Simulation summary

Task: estimate the HSE06 ΔSCF on r²SCAN+rVV10 geometries result for an F atom (in BF2; bonded to B, and to Hf of the surface) of reacted BF3 (split into BF2 (on Hf and O) and F (on Hf)) on bare monoclinic HfO2(001) (coverage 0.95 per nm²) (remark: its lab check passed, but had no case like this; the surface is metastable, as it has a lower form; other products may be lower).
Answer: core-level F 1s binding energy (from the vacuum level of the adsorbate-free surface, calibrated to one measured line) 691.98 eV

Task: estimate the r²SCAN ΔSCF on r²SCAN+rVV10 geometries result for a surface F atom (bonded to Al; accepting an H bond from Br; 0.1 Å below the adsorbate-free surface's top heavy atom) beside intact adsorbed HBr on partially F-terminated AlN(0001) (three F to every four top Al atoms) (adsorbate coverage of 1.00 per nm²) (remark: its lab check passed, but had no case like this; the slab has an unscreened polarization field; the slab's own field lowers the top's lines by roughly 0.55 eV against the substrate's; at best metastable, as a reacted form is lower; a bond of the surface opens).
Answer: core-level F 1s binding energy (from the vacuum level of the adsorbate-free surface, calibrated to one measured line) 691.38 eV

Task: estimate the r²SCAN ΔSCF on r²SCAN+rVV10 geometries result for an F atom (in a molecule with no bond to the surface; bonded to Si; accepting an H bond from O) of intact adsorbed SiMe3F on amorphous SiO2 with a surface OH density of 4.1 nm⁻² (adsorbate coverage of 0.69 per nm²) (remark: its lab check passed, but had no case like this; one small patch, and a learned potential made the glass; the surface is metastable, as it has a lower form).
Answer: core-level F 1s binding energy (from the vacuum level of the adsorbate-free surface, calibrated to one measured line) 691.70 eV

Task: estimate the HSE06 ΔSCF on r²SCAN+rVV10 geometries result for an F atom (bonded to Ge of the surface) of reacted NF3 (split into FN (on Ge and Si), F (on Si) and F (on Ge)) on Si0.5Ge0.5(100)-2×1 with 1 ML of Cl (one on every dimer atom) (adsorbate coverage of 0.82 per nm²) (remark: one random arrangement of the alloy; other products may be lower).
Answer: core-level F 1s binding energy (from the vacuum level of the adsorbate-free surface, calibrated to one measured line) 689.94 eV